Simulation summary

HfZrSe₂Te₂ (C2/m), freestanding sheet, 2L by DFT (PBE) => density of states N(E) averaged over approximately EF ± 0.2 eV 0.191 states/eV per atom
NiSeS(001) slab (P2₁/c), film 11.4 angstroms in thickness by DFT (PBE) => density of states N(E) averaged over approximately EF ± 0.2 eV 0.763 states/eV per atom